DFT results

Measurements on Cu3SnS4 (kuramite, I-42m) find a density of 4.56 g/cm³ (calculated from cell, X-ray). r²SCAN+rVV10 predicts that Cu3SnS4 (Pmm2) has a crystallographic density D_x of 4.77 g cm⁻³, a cohesive energy of the solid of 3.91 eV atom⁻¹ and a N(E_F) of 0.377 per eV per atom.

r²SCAN+rVV10 predicts that AgSi₃As₅ (No. 14) has a ΔH_f of -0.04 eV atom⁻¹.

DFT-PBEsol gives CrHf₇N₄ (No. 6) a shear modulus of 108 GPa and an E of 272 GPa.

r²SCAN+U gives CrTiO3 (R3c) a ΔH_f of -2.75 eV atom⁻¹.

r²SCAN+rVV10 gives PdCrSe₃ (No. 6) a ΔH_f of -0.55 eV atom⁻¹.

DFT-r2SCAN predicts that Ti₆Fe₇Zn₅ (No. 194) has an average volume per atom of 13.9 Å³ per atom.

DFT-r2SCAN gives the (110) surface of K₂CuBi (No. 63) a γ_surf of 0.28 J/m².

DFT-r2SCAN predicts that CaAg₂WS₄ (No. 2) has an average volume per atom of 20.9 Å³ per atom.